{"compound": "rhombohedral W8LaC9", "space_group": "R3m", "system": "far pair", "method": "BEEF-vdW", "remark": "doubtful: it includes the strain energy of another functional's geometry", "defect pairing energy (negative when pairing is favourable) [eV]": -0.879}